Simulation summary

formula & space group & case & functional & remark & result \\
\hline
one Ag atom filling a single Ni vacancy 1.7 Å beneath the Ni/Si-terminated (111) facet of NiSi & - & axes b < a < c & rev-vdW-DF2 & metastable, as the impurity lies lower away from the site & z(Ag) − z(top atoms of clean surface) -1.57 Å; displacement Δr of Ag from its nominal lattice site 0.14 Å; nearest Ag–Si separation 2.43 Å; nearest Ag–Ni separation 2.66 Å; Ag Bader charge -0.46 e; largest atomic displacement in the host lattice 0.37 Å \\
α-quartz silicon(IV) oxide & P3_221 & point defect Ir_Si, net spin 1 μB at charge +2 and 0 μB at charge +1 & DD-r²SCAN & such values missed their lab check & ΔE_rel at q = +2, initial geometry q = +1 1.16 eV; Huang–Rhys factor S for relaxation in charge state +2 from the geometry of charge state +1 42; ħΩ (charge +2, +2/+1 configuration coordinate) 21 meV; ΔE_rel at q = +1, initial geometry q = +2 1.29 eV; Huang–Rhys factor S for relaxation in charge state +1 from the geometry of charge state +2 38; ħΩ (charge +1, +2/+1 configuration coordinate) 27 meV \\
RuCp2 adsorbed on hydroxylated α-Al2O3(0001), with 15.3 bridging OH per nm² & - & coverage 0.73 per nm², intact & r²SCAN+rVV10 & - & Q_Bader(adsorbate), net 0.00 e; vacuum level shift upon adsorption 0.05 eV \\
chromium–hafnium neutral-atom pair in isolation & - & lowest electronic state found, relative to the separate atoms & scalar-relativistic CCSD(T) & not checked against measurements; lacks spin-orbit coupling, which matters here & interatomic potential at 1 Å 119.4 eV; interatomic potential at 1.1 Å 70.76 eV; interatomic potential at 1.2 Å 41.48 eV; interatomic potential at 1.3 Å 23.83 eV; interatomic potential at 1.4 Å 13.27 eV; interatomic potential at 2 Å -0.658 eV \\
Si(111), with one H on each top Si atom, after adsorbing 5.2 HF per nm² & - & removal of one surface atom as SiF2(g), 1.15 nm² cell & r²SCAN+rVV10 & not checked against measurements; a rebuilt layer, which a real surface needn't reach; an upper bound & lowest removal energy found among the sites, with any ligands supplied by the surface 1.59 eV \\
uncovered TiN(100) vs. amorphous Si3N4 functionalized with NH2 at 4.3/nm² and NH at 4.3/nm² & - & initial uptake of bis(ethylcyclopentadienyl)ruthenium after the inhibitor butanethiol (100 Pa; a full layer wherever it stays), precursor at 10 Pa & transition-state theory on optB88-vdW//r²SCAN+rVV10 (no better than guessing on published processes) & r2SCAN+rVV10 missed its lab check on sticking probabilities; first steps on ideal surfaces, not a film's selectivity; one patch of a glass that a learned potential made; the slab has a lower form; this approach missed its lab check on selectivity; uptake on Si3N4 is rough; uptake on TiN(100) is rough & decades of uptake selectivity, TiN(100) over Si3N4, at 150 °C -25.7; decades of uptake selectivity, TiN(100) over Si3N4, at 250 °C -20.7; decades of uptake selectivity, TiN(100) over Si3N4, at 350 °C -17.3 \\
monoclinic HfO2 & P21/c & Ba on Hf's site next to N on O's site, charge +2, at a 3-fold site of O, C1 symmetry, local vibrational mode: the highest of 2, mainly a stretch of O-N & PBEsol at r²SCAN's lattice & its lab check passed, but had no case like this & harmonic wavenumber ν̃ 1096 1/cm \\
aqueous conversion of [Co(C3H4N2)2(H2O)4]²⁺ (octahedral, quartet, ligand bound by 2 ring N, protonated at ring N ×2) to [Co(C3H4N2)2(H2O)2]²⁺ (tetrahedral, quartet, ligand bound by 2 ring N, protonated at ring N ×2) & - & balanced by liquid water; ligand, in any protonation state: imidazole & PBE0-D3(BJ)/SMD//B3LYP-D4 with no outer waters & not checked against measurements & ΔG° at 25 °C 12.5 kJ mol⁻¹ \\
hydroxylated m-ZrO2(-111) with 4.5 × 10¹⁴ bridging OH/cm² & - & reaction C4H9S* → C4H8 + S* + H* at a full inhibitor layer of butanethiol (bound by BuSH + OH* → C4H9S* + H2O; 3.0 per nm²), 1.33 nm² cell & transition-state theory on r²SCAN+rVV10 & this method missed its lab check on layers' densities and losses; with estimated vibrations & logarithmic forward prefactor log10(νf/s⁻¹) at 250 °C 13.2; log10(kf/s⁻¹) at 250 °C -7.7 \\
isolated slab of 3 cation layers cleaved from bulk rutile SnO2 (P42/mnm) along the (100) plane & - & bare & HSE06 on r²SCAN+rVV10 geometries & not checked against measurements; the k-mesh can miss a band edge & average bulk-based EA of the two surfaces 6.29 eV \\
bare GaAs(110) & - & recoil ejection of As from the surface, kick 25° from the outward normal at a random open azimuth to the As atom, which has 3 As-Ga bonds to the surface and is outermost, 1.35 nm² cell at 0 K, one trajectory after a recoil of 9.215 eV & r²SCAN molecular dynamics & - & sphere-integrated magnetic moment on the As after 12.41 fs 0.00 μ_B; sphere-integrated magnetic moment on the As after 24.53 fs 0.00 μ_B; sphere-integrated magnetic moment on the As after 38.1 fs 0.25 μ_B; sphere-integrated magnetic moment on the As after 56 fs 0.82 μ_B; sphere-integrated magnetic moment on the As after 75.51 fs 0.91 μ_B; sphere-integrated magnetic moment on the As after 96.64 fs 1.00 μ_B \\
amorphous Ta2O5 film surface with an areal OH density of 4.7/nm² & - & reaction HfCp(OMe)3 → Hf(C5H5)(OMe)2* + OMe* (HfCp(OMe)3 = (cyclopentadienyl)trimethoxohafnium), 1.27 nm² cell, gas at 10 Pa & transition-state theory on rev-vdW-DF2//r²SCAN+rVV10 & this method missed its lab check on sticking probabilities; crowded by its periodic images; includes a rearrangement of the surface; one patch of a glass that a learned potential made; the saddle may be that of another motion; the slab has a lower form; with estimated vibrations & log k (base 10, k in s⁻¹) for the surface reaction from the adsorbed state at 250 °C 9.9 \\